## Ag2AsSe3 (space group Imm2)
r2SCAN meta-GGA results
formation enthalpy: -0.1 eV/atom

## Ni$_3$(AsO$_4$)$_2$ (nickel arsenate) (space group Cmce, #64)
Boltzmann equation in r2SCAN+U results
coherence fraction κ$_C$/κ$_L$ at 300 K (r2SCAN+U, BTE): 2.95 %
r2SCAN+U BTE mode-averaged phonon linewidth normalized by frequency at 300 K: 1.26 %

## ScAlO$_3$ (scandium aluminate) (space group R3c, #161)
r2SCAN meta-GGA results
calculated energy gap: 5.3 eV

## BaZnCl$_4$ (space group Pbcn, #60)
r2SCAN+rVV10 results
G: 11 GPa
Young's modulus: 30 GPa

## MgV$_4$O$_{10}$ (space group P-1, #2)
HSE06 hybrid DFT results
remark: the magnetic order is undecided
magnetic moment: 0.1 μB/atom

## MgCd4S5 (space group I-4), (132) surface
r2SCAN meta-GGA results
E$_{surf}$: 0.5 J m⁻²

## LaSnSbO6 (space group P312)
HSE06 hybrid DFT results
formation enthalpy: -2.2 eV/atom

## AgZnInSe$_3$ (space group Cm, #8)
HSE06 hybrid DFT results
valence-band N$_v$*K* at the HSE06 level: 4.4
HSE06 hole effective mass along the lightest direction: 0.23 m_0
minimum vertical separation between the two highest valence bands near the VBM (HSE06): 0.35 eV
assured HSE06 complexity factor for holes: 3.2
assured m*$_{DOS}$,h (HSE06): 1.14 m_0